First-principles data

When missing O atom with H added, near the boundary of amorphous HfO2 on amorphous In2O3 (2.0 Å into the amorphous HfO2 from interface 1) is calculated with TASK (remark: one site in one model; one charge is only metastable; the passivant doesn't stay bonded at the defect; the same calculation in HSE06 missed its lab check), the defect level (+3/+1) above EV of a-In2O3 is 2.27 eV.